{"compound": "silicon disulfide (SiS2)", "space_group": "P4_2/nmc", "method": "r2SCAN+rVV10", "density [g/cm³]": 2.45, "energy above competing phases [meV/atom]": 56, "cohesive energy [eV/atom]": 4.35, "expt.": "SiS2 (Ibam): density = 2020 kg/m³ (298 K), cohesive energy = 4.21 eV per atom (heats of formation)"}